DFT results

r2SCAN+rVV10 gives an unsupported (100) nanosheet comprising 6 cationic layers of m-Hf0.5Zr0.5O2 (P21/c) (alternating Hf/Zr layers, NH substituted for O at 1 site(s) per 27 Å² cell on each side) (remark: not checked against measurements) an interlayer relaxation between cation layers 1 and 2 relative to the bulk (numbered from the surface, averaged over both faces) of -5.3 %, an interlayer relaxation between cation layers 2 and 3 relative to the bulk (numbered from the surface, averaged over both faces) of -0.2 % and an interlayer relaxation between cation layers 3 and 4 relative to the bulk (numbered from the surface, averaged over both faces) of -0.2 %.
r2SCAN+rVV10 predicts that a Pca2_1 HfO2 (101) slab in vacuum (4 cation layers) (c-axis polarization, 1×2 surface periodicity, positive face gaining and negative face losing 1 O²⁻ per 73 Å²) (remark: not checked against measurements; it may have no barrier to the lower form; only metastable) has a deviation of the cation interplanar spacing d_1,2 from its bulk value (planes indexed from the surface with positive polarization charge) of -10.1 %, a deviation of the cation interplanar spacing d_2,3 from its bulk value (planes indexed from the surface with positive polarization charge) of 3.9 % and a deviation of the cation interplanar spacing d_3,4 from its bulk value (planes indexed from the surface with positive polarization charge) of -7.6 %.
r2SCAN+rVV10 gives a free-standing (111) film of 2 cation layers cut from polar orthorhombic (Pca21) ZrO2 (polar axis c, with 1 × (F⁻ added on the positive face and O replaced by F on the negative face) per 46 Å² cell) (remark: not checked against measurements) a deviation of the cation interplanar spacing d_1,2 from its bulk value (planes indexed from the surface with positive polarization charge) of -0.2 %.